Simulation summary

Compound & Functional & Remark & Energy change of the surface reaction, each species adsorbed on its own [eV] \\
\hline
surface reaction cyclo[C(C(C)(CH$_3$))CHCHC(CO)CHCH](a) → cyclo[C(C(C)(CH$_2$))CHCHC(CO)CHCH](a) + H(a) on the Ru(10-11) facet & rev-vdW-DF2 & not checked against measurements & -0.33 \\
*W(OH)F$_4$ + *H → *WF$_4$ + *H$_2$O on W(110) & r2SCAN+rVV10//rev-vdW-DF2 & this method puts whole depositions too far uphill & 0.95 \\